DFT results

formula & space group & functional & remark & result \\
\hline
KHCl$_2$ & I4/mcm & r2SCAN+rVV10 shifted to the HSE06 gap & - & refractive index at 589 nm (across c) 1.70; refractive index at 589 nm (along c) 1.57 \\
RbAcCr$_2$O$_8$ & P$\bar{3}$m1 & r2SCAN meta-GGA & - & hole mass (in the ab plane) 3.2 m_e; hole mass (along c) 18 m_e \\
Li$_2$Ni$_3$AsO$_8$ & R$\bar{3}$ & r2SCAN+U shifted to the HSE06 gap & - & refractive index at long wavelengths 2.29; electronic permittivity 5.24; refractive index at 589 nm 2.51; birefringence at long wavelengths 0.069; birefringence at 589 nm 0.150; onset of direct absorption at 1 per μm 2.60 eV \\
Hf$_3$Zr$_3$AlSb$_2$ & P$\bar{6}$2m & r2SCAN meta-GGA & - & electrons per atom (filled shells, Sb 5s) 1.4; band centre from the Fermi level (filled shells, Sb 5s) -10.46 eV; electrons per atom (filled shells, Sb 5p) 3.6; band centre from the Fermi level (filled shells, Sb 5p) -3.81 eV \\
Li$_2$VF$_4$ & Imma & r2SCAN+U & - & mean spins with what they induce (V) 3 μB \\
Ho$_3$FeB$_7$ & Cmcm & r2SCAN meta-GGA & metallic, and in good metals electrons carry most of the heat & bulk over shear modulus 1.13; longitudinal sound speed 6.73 km/s; transverse sound speed 4.29 km/s; mean sound speed 4.72 km/s; Debye temperature 629 K; minimum lattice thermal conductivity 1.7 W/(m K) \\
C$_6$H$_6$NO$_6$PZn & P2$_1$/m & r2SCAN+rVV10 & - & mean Bader charge (N) -1.32 e; mean Bader charge (H) 0.38 e; mean Bader charge (Zn) 1.43 e; mean Bader charge (C) 0.36 e; mean Bader charge (P) 3.70 e; mean Bader charge (O) -1.38 e \\
C5H4Br2CuN & P21/c & r2SCAN+rVV10 & - & gap slope with pressure 38.7 meV/GPa; calculated gap slope with log volume -0.61 eV; calculated least direct gap slope with log volume 0.52 eV; hydrostatic bulk modulus 15.8 GPa \\
La$_2$IrS$_5$ & Pbam & r2SCAN meta-GGA & - & log moment slope with log volume 3.60; hydrostatic bulk modulus 78.6 GPa \\
Sr$_2$RhPtIn$_4$ & Amm2 & r2SCAN meta-GGA & - & electrons per atom (filled shells, In 5p) 2.3; band centre from the Fermi level (filled shells, In 5p) -2.62 eV \\
Sr$_4$Tl$_3$Pb & I4/mmm & r2SCAN meta-GGA & - & electrons per atom (filled shells, Tl 6s) 1.7; band centre from the Fermi level (filled shells, Tl 6s) -6.62 eV; electrons per atom (filled shells, Tl 6p) 2.6; band centre from the Fermi level (filled shells, Tl 6p) -1.37 eV; electrons per atom (filled shells, Pb 6s) 1.8; band centre from the Fermi level (filled shells, Pb 6s) -8.54 eV \\
C40H32N2O2 & C2 & r2SCAN+rVV10 & - & electrons per atom (filled shells, N 2p) 3.6; band centre from the valence band top (filled shells, N 2p) -4.62 eV \\
NiZrTe$_2$ & Cmce & r2SCAN+rVV10 & - & nearest neighbours (Ni–Te) 2.56 Å; nearest neighbours (Ni–Zr) 2.67 Å \\
Ba2EuO6Ta & R-3, No. 148 & r2SCAN meta-GGA & - & bulk over shear modulus 2.86; longitudinal sound speed 5.19 km/s; transverse sound speed 2.53 km/s; mean sound speed 2.85 km/s; Debye temperature 340 K; minimum lattice thermal conductivity 0.92 W/(m K) \\
BaCu5Al2 & Immm & r2SCAN meta-GGA & - & interband ε2 (0.5 eV) 80; interband ε2 (0.75 eV) 59; interband ε2 (1 eV) 44; interband ε2 (1.25 eV) 37; interband ε2 (1.5 eV) 28; interband ε2 (2 eV) 8.4 \\
ScPtAlSi & C2/m & r2SCAN meta-GGA & - & interband ε2 (0.5 eV) 31; interband ε2 (0.75 eV) 24; interband ε2 (1 eV) 20; interband ε2 (1.25 eV) 24; interband ε2 (1.5 eV) 28; interband ε2 (2 eV) 23 \\
Cs$_2$Zn$_2$O$_3$ & C2/m & r2SCAN meta-GGA & - & calculated band gap 2.3 eV \\
MgTiIr$_2$ & P4/mmm & r2SCAN meta-GGA & - & reflectance (450 nm) 51 %; reflectance (550 nm) 55 %; reflectance (633 nm) 57 %; reflectance (650 nm) 56 % \\
AlSnSe$_2$ & I4/mcm & r2SCAN+rVV10 & - & permittivity at 633 nm (ε1) 5.9; permittivity at 633 nm (ε2) 2.1 \\
CuCoGaF$_6$ & P$\bar{3}$1c & r2SCAN+U & elastically unstable & density 4.71 g/cm³ \\
SrAgTeF & P4/nmm & r2SCAN + spin-orbit coupling & - & valence spin splitting 0.00 meV; valence spin splitting coefficient α 0.00 eV Å; conduction spin splitting 0.00 meV; conduction spin splitting coefficient α 0.00 eV Å \\
BiNbNiSe$_3$ & P2$_1$/m & r2SCAN meta-GGA & - & states at the Fermi level 0.38 per eV per atom \\
C2H8N5O3P & P21/c & r2SCAN+rVV10 & - & formation energy -0.6 eV per atom \\
BaRhV$_2$O$_8$ & P$\bar{3}$ & r2SCAN meta-GGA & - & electrons per atom (filled shells, O 2p) 4.8; band centre from the valence band top (filled shells, O 2p) -3.07 eV \\
Cs$_4$TeClF & P2$_1$/m & r2SCAN+rVV10 & - & electrons per atom (filled shells, Cs 5p) 5.9; band centre from the valence band top (filled shells, Cs 5p) -8.74 eV; electrons per atom (filled shells, Te 5s) 1.8; band centre from the valence band top (filled shells, Te 5s) -8.81 eV; electrons per atom (filled shells, Te 5p) 5.4; band centre from the valence band top (filled shells, Te 5p) -0.34 eV \\
VRh$_4$Ge$_2$ & R$\bar{3}$m & r2SCAN meta-GGA & - & density 9.86 g/cm³ \\
BaMg$_2$Rh & Cmcm & r2SCAN meta-GGA & - & width of hyperbolic range 0.00 eV; mean interband ε2 from 800 to 2500 nm 28 \\
Zr$_3$Co$_2$Al$_5$ & P4/mbm & r2SCAN meta-GGA & - & nearest neighbours (Co–Al) 2.52 Å; nearest neighbours (Zr–Co) 2.58 Å; nearest neighbours (Zr–Al) 2.86 Å \\
KZrVO$_5$ & C2/c & r2SCAN meta-GGA & - & hole mass (along c) 0.29 m_e; hole mass (along b) 26 m_e; hole mass (normal to the bc plane) 44 m_e \\
Ti$_{10}$CoSnSb$_4$ & I422 & r2SCAN meta-GGA & - & resistivity times mean free path along worst axis 38.1 ×10⁻¹⁶ Ω m²; spin polarisation of current 10 % \\
SrAg$_2$TiS$_4$ & I222 & HSE06 hybrid DFT & - & calculated band gap 1.0 eV \\
Fe$_2$Zn & P$\bar{3}$m1 & r2SCAN meta-GGA & - & states at the Fermi level 0.53 per eV per atom \\